Simulation summary

At the HSE06 on r2SCAN geometries level, a Zn atom (with a share of the trapped electrons; neighbours O at 1.95, 1.97 and 2.02 Å; nearest metal Ga at 2.54 Å; 1.49 Å from the defect) at an O vacancy (charge 0; the missing O was bonded to 1 In, 1 Ga and 2 Zn; nearest metals Ga at 1.5 Å, Zn at 1.5 Å, In at 2.2 Å, Zn at 2.5 Å and Zn at 3.6 Å) in a-InGaZnO4 (cooling rate 3 K/ps) (remark: such values missed their lab check; a learned potential made the glass; the sign means little, as η is near 1) shows a ⁶⁷Zn quadrupolar coupling constant C_Q of 11.3 MHz and an asymmetry ηQ of the quadrupole coupling tensor of 0.93.